crystal; case; functional; remark; result
bond scission of adsorbed CH2CH2NCH2 that gives C2H4* and CH2N* on the Al-terminated (10-11) surface of Ni2Al3; -; RPBE//rev-vdW-DF2; -; activation barrier from the adsorbed reactant 0.92 eV
reaction Rh(acac)(cod)* → Rh(CH3C(O)CHC(CH2)O)(cod)* + H* on Rh(111) precovered with 15.9 Zn per nm²; 1.57 nm² cell, acac: acetylacetonate, cod: 1,5-cyclooctadiene; optB88-vdW//rev-vdW-DF2; the same calculation in rev-vdW-DF2 missed its lab check on clean surfaces' barriers; "activation barrier from the adsorbed reactant 1.38 eV; energy of the transition state relative to the gas-phase reactant 0.30 eV"
surface reaction SiHCl3_ad → SiHCl2_ad + Cl_ad on Si-terminated TaSi2(10-12) in the presence of 7.9 coadsorbed Br per nm²; 1.53 nm² cell; optB88-vdW//rev-vdW-DF2; "the same calculation in rev-vdW-DF2 missed its lab check on clean surfaces' barriers; the surface itself rearranges; the layer has a lower arrangement that the search missed; the layer rearranges into a higher form than its reference, and a lower one may exist; may include a further rebuilding of the surface; only an estimate, as no saddle converged"; activation barrier from the adsorbed reactant 2.48 eV
the reaction H2* → 2 H* on Ru(0001) precovered with 9.8 NH per nm²; 1.02 nm² cell; rev-vdW-DF2; "this method missed its lab check on clean surfaces' barriers; the layer rearranges into a higher form than its reference, and a lower one may exist; getting through the layer probably has a higher barrier"; "activation barrier from the adsorbed reactant 0.13 eV; reverse activation barrier from the separately adsorbed products 0.38 eV; energy of the transition state relative to the gas-phase reactant 0.02 eV"
reaction Ir(C2H4)2(acac)* → Ir(C2H4)2* + acac* on Ir(111) precovered with 5.6 NH per nm²; 1.61 nm² cell, acac: acetylacetonate; optB88-vdW//rev-vdW-DF2; "the same calculation in rev-vdW-DF2 missed its lab check on clean surfaces' barriers; the layer has a lower arrangement that the search missed; the search may have missed a lower arrangement of the layer"; "activation barrier from the adsorbed reactant 0.47 eV; energy of the transition state relative to the gas-phase reactant -0.94 eV; energy of the transition state less that on the clean surface, both relative to the gas 1.08 eV"
reaction Si3H8* → SiH3SiH2SiH2* + H* on Si-terminated C54-TiSi2(111) precovered with 3.9 (Cp) per nm²; 1.82 nm² cell; rev-vdW-DF2; "this method missed its lab check on clean surfaces' barriers; it may split as it lands; the layer has a lower arrangement that the search missed; the barrier may be too high, as the path starts above the reactants' lowest state; the barrier may be too low, as DFT didn't follow the whole path"; activation barrier from the adsorbed reactant 1.70 eV
reaction Co(tmeda)Cl2* → Co(tmeda)Cl* + Cl* on Co/Si-terminated CoSi(100) precovered with 14.1 Si per nm²; 1.56 nm² cell, tmeda: tetramethylethylenediamine; r²SCAN+rVV10//rev-vdW-DF2; "the same calculation in rev-vdW-DF2 missed its lab check on clean surfaces' barriers; the surface itself rearranges; an adsorbed state may be short-lived; the energy of spin polarization is rev-vdW-DF2's; the slab's lower magnetic state isn't used"; activation barrier from the adsorbed reactant 0.06 eV
reaction Hf(CH3O)(MeCp)2(CH3)(NH3)* → Hf(CH3O)(MeCp)2(NH3)* + CH3* on Hf/N-terminated HfN(100); -; RPBE//rev-vdW-DF2; -; activation barrier from the adsorbed reactant 1.36 eV
the reaction CH2C(CH)CH2* → CH2C(C)CH2* + H* on Al-terminated NiAl(100); -; RPBE//rev-vdW-DF2; "an H atom lies under the surface at this top, so a lower path may exist; a much lower path may exist"; activation barrier from the adsorbed reactant 1.87 eV
SiHF(ads) → SiH(ads) + F(ads) on the Pt(111) surface; -; optB88-vdW//rev-vdW-DF2; "the same calculation in rev-vdW-DF2 missed its lab check; the saddle has no imaginary mode on a rigid slab"; activation barrier from the adsorbed reactant 1.81 eV
reaction NiCp(NO)* → Ni(NO)* + (Cp)* on Si-terminated NiSi2(111) precovered with 2.6 N(CH3)2 per nm²; 1.15 nm² cell; rev-vdW-DF2; this method missed its lab check on clean surfaces' barriers; "activation barrier from the adsorbed reactant 0.34 eV; energy of the transition state relative to the gas-phase reactant -0.89 eV; energy of the transition state less that on the clean surface, both relative to the gas 0.42 eV"
SiClOCH3* → CH3O* + SiCl* on the Si-terminated HfSi(210) surface (b < c < a); -; RPBE//rev-vdW-DF2; -; activation barrier from the adsorbed reactant 0.28 eV
SiH3CH3(ads) → SiH2CH3(ads) + H(ads) on Si-terminated tetragonal MoSi2(112), PF3-precovered at 4.0 nm⁻²; 1.24 nm² cell; optB88-vdW//rev-vdW-DF2; "the same calculation in rev-vdW-DF2 missed its lab check on clean surfaces' barriers; the surface itself rearranges; the layer rearranges into a lower form than its reference; the layer has a lower arrangement that the search missed; counts from the reactant's rearranged layer; the top may be too high, as its layer is in a higher form than the reactant's; the search may have missed a lower arrangement of the layer; only an estimate, as no saddle converged"; activation barrier from the adsorbed reactant 1.08 eV
reaction step Ta(CH3O)4(NH)(ad) → Ta(CH3OH)(CH3O)3N(ad) over ε-TaN(10-11) with nitrogen termination; -; rev-vdW-DF2; this method missed its lab check; activation barrier from the adsorbed reactant 1.24 eV
Al(C2H5)3I(ads) → Al(C2H5)3(ads) + I(ads) on Al/Cu-terminated η2-CuAl(001) in the b < c < a axis setting; -; optB88-vdW//rev-vdW-DF2; "the same calculation in rev-vdW-DF2 missed its lab check; only an estimate, as no saddle converged"; activation barrier from the adsorbed reactant 0.50 eV
the reaction MoOF4* → MoF4* + O* on Mo(110) precovered with 7.1 CH3 per nm²; 1.12 nm² cell; rev-vdW-DF2; "this method missed its lab check on clean surfaces' barriers; the layer rearranges into a higher form than its reference, and a lower one may exist"; "activation barrier from the adsorbed reactant 0.34 eV; energy of the transition state less that on the clean surface, both relative to the gas 1.99 eV"